When a Ta2NbRe2(103) slab (I4/mmm) is calculated with r²SCAN, the surface energy is 3.44 J/m². When Ag2Te3O8 (P21/c) is calculated with HSE, the calculated least direct gap is 2.71 eV and the calculated band gap with spin-orbit coupling is 2.69 eV.